- CsRbCd₂Br₆ in Fm-3m, cubic: r²SCAN (remark: doubtful: the cell and its end members may not have kept one structure) energy of mixing from CsCdBr3 and RbCdBr3 in the Pm-3m structure 0.319 meV/atom